Crystal; Case; Theory; Remark; Log10 of the uptake rate on bare Si over that on SiOCH (400 °C); Log10 of the uptake rate on bare Si over that on SiOCH (500 °C); Log10 of the uptake rate on bare Si over that on SiOCH (600 °C)
bare Si(100), with buckled dimers (p(2×2)) versus methylated amorphous SiO2 (a model of SiOCH), with 2.8 Si-CH3 and 1.4 OH per nm²; initial uptake of SiHCl3 with no inhibitor, partial pressure of the precursor: 10 Pa; transition-state theory on HSE06-D3(BJ)//r2SCAN+rVV10 (no better than guessing on published processes); "r2SCAN+rVV10 missed its lab check on sticking probabilities; first steps on ideal surfaces, not a film's selectivity; one patch of a glass that a learned potential made; the slab may have a lower form; this approach missed its lab check on selectivity; uptake on SiOCH may be too high"; 6.2; 5.5; 4.8